PBEsol predicts that Fe7Pt (I4/mmm) has a density of states within about 0.2 eV of the Fermi energy of 0.730 states/eV per atom, a spin polarization P close to the Fermi level of -12.43 %, a largest atomic spin magnetic moment of 2.612 μB, a magnetocrystalline anisotropy energy (positive for an easy axis) of 0.056 meV/atom, a MAE density (easy axis if positive) of 0.763 MJ/m³ and an orbital magnetic moment of the most magnetic element of 0.059 μB.
PET-OMat-S (machine-learned potential) gives CoPtIr2Si5 (P3m1, trigonal) (remark: without LO-TO splitting) a maximum zone-center phonon frequency (no LO-TO splitting) of 381 cm^-1.
HSE06 gives Sc3Ag3VTe8 (R-3m, rhombohedral) a density of states within about 0.4 eV of the Fermi energy of 0.195 states/eV per atom, a spin polarization P close to the Fermi level of 10.85 % and a largest atomic spin magnetic moment of 2.016 μB.
r2SCAN predicts that MoCrPt6 (P4/mmm, tetragonal) (+1% biaxial strain in the (100) plane) has a density of states within about 0.2 eV of the Fermi energy of 0.775 states/eV per atom, a spin polarization P close to the Fermi level of 47.07 %, a largest atomic spin magnetic moment of 3.555 μB, an energy difference ΔE with respect to the unstrained lattice of 2.893 meV/atom and an average in-plane normal stress (+ tensile, − compressive) of 3.032 GPa.
r2SCAN-L gives WPO4F (C2/c) (+2% biaxial strain in the (001) plane) a density of states within about 0.4 eV of the Fermi energy of 0.714 states/eV per atom.
PET-OMat-S (machine-learned potential) predicts that VFeGa (I4mm, tetragonal) has a Hill shear modulus of 66.85 GPa, an isotropic Young's modulus in the Voigt–Reuss–Hill (VRH) scheme of 175.1 GPa, a second-order elastic constant C11 of 197.8 GPa, a second-order elastic constant C12 of 118.0 GPa, a second-order elastic constant C13 of 136.6 GPa and a second-order elastic constant C33 of 207.9 GPa.
HSE06+D3(BJ) predicts that C5H5BrClN (Pca2_1, orthorhombic) (remark: doubtful) has a directional harmonic mean hole mass ⟨1/mh*⟩⁻¹ of 4.645 mₑ.
PBEsol gives Zr6MnSn2 (P-62m, hexagonal) a V/N of 21 A^3/atom.
HSE06 gives TlLaIn2Cl6 (R3, rhombohedral) a theoretical electronic band gap of 4.4 eV.
vdW-DF gives NaLi2Ba3SbBi2 (Cm, monoclinic) (remark: doubtful: it includes the strain energy of another functional's geometry) a heat of formation of -0.9 eV per atom.
LDA predicts that Ba2CoCuN2 (Pmmm, orthorhombic) has a theoretical electronic band gap of 0.0 eV.
r2SCAN0 predicts that orpiment (As2S3) (+1% biaxial strain in the (010) plane) has a theoretical electronic band gap of 3.6 eV. When unstrained As2S3 (monoclinic, P21/c) is measured, the band gap is 2.5 eV.
HSE06 gives LiMgBN2 (I-4m2) a conduction-band effective mass of 0.48 mₑ.
HSE06 predicts that Sr2Sc2O5 (C2/m, monoclinic) has a theoretical electronic band gap of 5.2 eV.
r2SCAN gives Gd2MoO6 (I-42m, tetragonal) a heat of formation of -3.1 eV per atom.
PBEsol predicts that In4AlP4Sb (Imm2) has a V/N of 26 A^3/atom.
r2SCAN+D3(BJ) predicts that C6F8O4 (P-1, triclinic) (at 1.5 GPa) (remark: without LO-TO splitting) has a maximum zone-center phonon frequency (no LO-TO splitting) of 1817 cm^-1.
r2SCAN+D3(BJ) gives Mg2CdSn3O6 (Cm, monoclinic) (+2.25% shear strain between [100] and [010]) a conduction-band effective mass of 0.29 mₑ.
r2SCAN+D3(BJ) predicts that C6H6N2OSe2 (P2_1, monoclinic) has a mean bond length between the Se site and its 2 nearest neighbours of 1.773 Å.
PBEsol predicts that Li5PO (P4/mmm, tetragonal) has a V/N of 11 A^3/atom.
evGW@r2SCAN predicts that CsAlAsH (P3m1) (+0.8% biaxial strain in the (0001) plane) has a theoretical smallest valence-to-conduction band gap at the same k-point of 3.451 eV.
LDA gives SnZn3Se4 (I4/mmm, tetragonal) a density of states within about 0.2 eV of the Fermi energy of 0.211 states/eV per atom.
HSE06+D3(BJ) gives C10H16N4O4 (P2_1/c, monoclinic) a theoretical electronic band gap of 4.8 eV.
r2SCAN predicts that PdBiSn (R3m, rhombohedral) has a heat of formation of -0.1 eV per atom.